Computed values

a Si dangling bond (backed by three O) with added O near the interface of SiO2 on Si0.75Ge0.25(110) strained to Si (4.3 Å into the amorphous SiO2 from interface 2) was studied in HSE06 (remark: one site in one model), where its net spin moment (charge state 0) equals 1 μB, its length of the O atom's shortest bond, to Si (charge state 0) equals 1.652 Å, its intrinsic atomic orbital (IAO) charge of the O atom (charge state 0) equals -0.48 e and its largest Hirshfeld spin of one atom, on O (charge state 0) equals 0.87 μB.

Within HSE06, a Ga dangling-bond site backed by three N and substituted with Ge, near the interface of Si3N4 on the polar orientations of GaN (0.6 Å deep in GaN, interface 1, Ga-face (0001) GaN/Si3N4) (remark: one site in one model) is found to have a net spin moment (charge state 0) of 0.00 μB, a length of the Ge atom's shortest bond, to N (charge state 0) of 2.012 Å and an intrinsic atomic orbital (IAO) charge of the Ge atom (charge state 0) of 0.59 e.

Within HSE06, an O vacancy with added 2 F near the interface of orthorhombic Hf0.5Zr0.5O2(100) on amorphous Al2O3 (0.0 Å into the amorphous Al2O3 from interface 1) (remark: one site in one model) is found to have a net spin moment (charge state +2) of 0.00 μB.

Within HSE06, nitrogen replacing a dangling-bond germanium atom back-bonded to three germanium atoms close to the Ge(001)–GeO2 interface (distance from interface 2 into the Ge: 1.4 Å) (remark: one site in one model) is found to have a net spin moment (charge state -1) of 1 μB, a length of the N atom's shortest bond, to Ge (charge state -1) of 1.823 Å, an intrinsic atomic orbital (IAO) charge of the N atom (charge state -1) of -0.86 e and a largest Hirshfeld spin of one atom, on Ge (charge state -1) of 0.35 μB.

Within HSE06, complex of one oxygen vacancy and 2 hydrogen atoms near the a-Al2O3/a-SiO2 interface (d_int = 0.5 Å (in a-SiO2, from interface #1)) (remark: one site in one model) is found to have a net spin moment (charge state -2) of 0.00 μB.

Within r2SCAN+rVV10, one B atom on free-standing single-layer 1H-WS2 with an opposite-face S divacancy of minimal separation (at the top of the permeation barrier) (remark: bonds of the sheet break open) is found to have a net spin moment of 1 μB.

Within HSE06, Si on Al's site near the interface of amorphous Al2O3 on amorphous InGaZn4O7 (2.0 Å into the amorphous Al2O3 from interface 1, at a site bonded to 4 O) (remark: one site in one model) is found to have a net spin moment (charge state +1) of 0.00 μB, a length of the Si atom's shortest bond, to O (charge state +1) of 1.585 Å and an intrinsic atomic orbital (IAO) charge of the Si atom (charge state +1) of 1.75 e.

an N-decorated O vacancy near the interface of Al2O3 with 4H-SiC(0001) (0.8 Å into a-Al2O3 from interface 1, Al2O3/4H-SiC(0001) (Si face)) was studied in HSE06 (remark: one site in one model), where its net spin moment (charge state 0) equals 1 μB, its length of the N atom's shortest bond, to Si (charge state 0) equals 1.750 Å, its intrinsic atomic orbital (IAO) charge of the N atom (charge state 0) equals -0.70 e and its largest Hirshfeld spin of one atom, on N (charge state 0) equals 0.74 μB.

a Mo vacancy near the interface of a-SiO2 on single-layer MoS2 (3.1 Å deep in single-layer MoS2 (interface 1), S-coordinated site, CN = 6) was studied in HSE06+D3(BJ) (remark: one site in one model; the carrier is trapped on other atoms nearby; a broken-symmetry spin state), where its net spin moment (charge state -1) equals 1 μB, its shortest distance across the vacancy, S-S (charge state -1) equals 2.02 Å and its largest Hirshfeld spin of one atom, on Mo (charge state -1) equals 0.67 μB.

Within HSE06, an oxygen vacancy (V_O) in the vicinity of the β-Ga2O3(010)/amorphous SiO2 interface (2.4 Å into the β-Ga2O3 layer from interface 1, site with 4 gallium neighbours) (remark: one site in one model) is found to have a net spin moment (charge state 0) of 0.00 μB and a shortest distance across the vacancy, Ga-Ga (charge state 0) of 2.69 Å.

interstitial H near the HfO2/Ge(001) interface (2.3 Å deep on the Ge side of interface 2, lower Ge(001)/HfO2, 2 Ge bonds at q = +1, 1 Ge bonds at q = -1) was studied in HSE06 (remark: one site in one model), where its net spin moment (charge state +1) equals 0.00 μB, its length of the H atom's shortest bond, to Ge (charge state +1) equals 1.642 Å and its intrinsic atomic orbital (IAO) charge of the H atom (charge state +1) equals -0.09 e.

interstitial Cl near the Si4O5N2/Si(001) interface (bonded to 1 Si (charge +1) or 1 Si (charge -1), 0.1 Å into Si from interface 2) was studied in HSE06 (remark: one site in one model; the defect moves or rebonds away from this site), where its net spin moment (charge state -1) equals 0.00 μB, its length of the Cl atom's shortest bond, to Si (charge state -1) equals 2.283 Å and its intrinsic atomic orbital (IAO) charge of the Cl atom (charge state -1) equals -0.36 e.

a near-interfacial As vacancy in the Al2O3/InAs(001) heterostructure (In-terminated substrate) (InAs side of interface 1 (upper cation-terminated (001) face, against Al2O3), 5.1 Å deep, coordinated by 4 In) was studied in HSE06 (remark: one site in one model), where its net spin moment (charge state 0) equals 1 μB, its shortest distance across the vacancy, In-In (charge state 0) equals 3.16 Å and its largest Hirshfeld spin of one atom, on In (charge state 0) equals 0.34 μB.

a near-interface interstitial O atom in the Al2O3-on-GaN(0001) stack (2.9 Å into a-Al2O3 from interface 2, N-face GaN(000-1)/a-Al2O3, bonded to 2 Al + 1 O for q = 0, to 4 Al for q = -2) was studied in HSE06 (remark: one site in one model; its depth differs with its charge), where its net spin moment (charge state -2) equals 0.00 μB, its length of the O atom's shortest bond, to Al (charge state -2) equals 1.828 Å and its intrinsic atomic orbital (IAO) charge of the O atom (charge state -2) equals -0.88 e.

a V_S carrying 2 extra H atoms near the amorphous HfO2/single-layer WS2 interface (1L-WS2 side of interface 1, defect-interface separation 1.5 Å) was studied in HSE06+D3(BJ) (remark: one site in one model; the passivant doesn't stay bonded at the defect; its depth differs with its charge), where its net spin moment (charge state +2) equals 0.00 μB.

Within rev-vdW-DF2 on r2SCAN+rVV10 geometries, one NO molecule on free-standing graphene with a six-atom hole (one ring) whose 6 rim atoms are replaced by O (at the transition state for passing through) is found to have a net spin moment of 1 μB.

a Si vacancy with added 3 H near the interface of SiO2 on the polar faces of 4H-SiC (distance from interface 1 0.7 Å, within 4H-SiC, (0001) Si-face in contact with SiO2) was studied in HSE06 (remark: one site in one model), where its net spin moment (charge state 0) equals 1 μB and its largest Hirshfeld spin of one atom, on C (charge state 0) equals 0.59 μB.

Within HSE06, As_Ga near the Al2O3/GaAs(001) interface with As termination of the GaAs (8.1 Å deep in GaAs at the lower interface 2, As-terminated GaAs(001)/Al2O3, 4 As neighbours) (remark: one site in one model) is found to have a net spin moment (charge state 0) of 0.00 μB, a length of the As atom's shortest bond, to As (charge state 0) of 2.540 Å and an intrinsic atomic orbital (IAO) charge of the As atom (charge state 0) of 0.17 e.

Within HSE06, an N vacancy with added H near the interface of Si3N4 on the polar faces of Al0.25Ga0.75N (1.2 Å into the amorphous Si3N4 from interface 1, the metal face, (0001), of Al0.25Ga0.75N against Si3N4) (remark: one site in one model; the passivant doesn't stay bonded at the defect; its depth differs with its charge) is found to have a net spin moment (charge state +4) of 0.00 μB, a length of the H atom's shortest bond, to N (charge state +4) of 1.013 Å and an intrinsic atomic orbital (IAO) charge of the H atom (charge state +4) of 0.28 e.

Within HSE06, V_O near the HfSiO4/Si(001) interface (within the amorphous HfSiO4 layer, 4.0 Å from its boundary with the upper (001) face of Si (interface 1), 2 Hf and 1 Si in the site's first coordination shell) (remark: one site in one model; the defect moves or rebonds away from this site) is found to have a net spin moment (charge state +2) of 0.00 μB and a shortest distance across the vacancy, Hf-Hf (charge state +2) of 3.30 Å.

Within HSE06, C on O's site with added H near the interface of amorphous Al2O3 on β-Ga2O3(-201) (3.4 Å inside β-phase Ga2O3 from interface #1) (remark: one site in one model) is found to have a net spin moment (charge state 0) of 1 μB and a largest Hirshfeld spin of one atom, on C (charge state 0) of 0.55 μB.

Si on Hf's site near the interface of monoclinic HfO2(001) on amorphous SiO2 (d = 5.8 Å from interface 1 into the monoclinic HfO2 layer, site with 7 O nearest neighbours) was studied in HSE06 (remark: one site in one model), where its net spin moment (charge state -1) equals 1 μB, its length of the Si atom's shortest bond, to O (charge state -1) equals 1.667 Å, its intrinsic atomic orbital (IAO) charge of the Si atom (charge state -1) equals 1.29 e and its largest Hirshfeld spin of one atom, on Si (charge state -1) equals 0.56 μB.

Within HSE06, Si_3≡Si• + CH3 near the HfO2/Si(001) interface (0.6 Å below the upper HfO2/Si(001) interface (interface 1), in the Si) (remark: one site in one model; its depth differs with its charge) is found to have a net spin moment (charge state 0) of 0.00 μB.

Within HSE06, niobium atom replacing indium in a free-standing InSe monolayer (remark: such sites, shapes and spins missed their lab check) is found to have a net spin moment (charge 0) of 2 μB, a distance from the Nb atom to its nearest neighbour, Se (charge 0) of 2.53 Å, a Bader charge of the Nb atom (charge 0) of 1.27 e, a net spin moment (charge -1) of 3 μB, a distance from the Nb atom to its nearest neighbour, Se (charge -1) of 2.55 Å and a Bader charge of the Nb atom (charge -1) of 1.08 e.